Simulation summary

DFT-r2SCAN run on Hf6NTe2 (P21212), no spin finished: ΔE_f = -0.8 eV/atom
r²SCAN+rVV10 run on silver tetrathiotungstate (I-42m), without spin polarization finished: ΔE_f = -0.3 eV/atom
DFT-r2SCAN run on LiCuBeAl2S5 (P2_1) finished: ΔE_f = -1.2 eV/atom
DFT-r2SCAN run on Ru3Si4 (I4_122) finished: ΔE_f = -0.4 eV/atom
r²SCANh run on Sr5PtSe4 (R-3m) finished: ΔE_f = -2.1 eV/atom
HSEsol run on SrCa3O4 (Pm-3m) finished: ΔE_f = -3.0 eV/atom
r²SCAN+rVV10 run on MoZn15 (P-6m2) finished: ΔE_f = 0.0 eV/atom
DFT-r2SCAN run on LiMnPtSn (F-43m) finished: ΔE_f = -0.6 eV/atom